{"compound": "NbPt3", "space_group": "P6_3/mmc, #194", "method": "LDA", "remark": "doubtful: it includes the strain energy of another functional's geometry", "formation energy from the elements [eV/atom]": -0.67}
{"compound": "Zr4Pd4LiAg3", "space_group": "Imm2", "method": "PET-OMat-S (machine-learned potential)", "formation energy from the elements [eV/atom]": -0.44}
{"compound": "La2CuAgPt4Zn4", "space_group": "P2/m", "method": "HSE06", "formation energy from the elements [eV/atom]": -0.74}
{"compound": "LiClF2", "space_group": "P6_3/mmc, #194", "method": "PET-MAD-S 1.6 (machine-learned potential)", "formation energy from the elements [eV/atom]": -1.71}